DFT results

TiHf11N16 in Pm was studied in r²SCAN (remark: doubtful: the cell and its end members may not have kept one structure), where its ΔH_mix relative to Hf3N4 (Pnma) and Ti3N4 (Pnma) equals 3.413 meV/atom.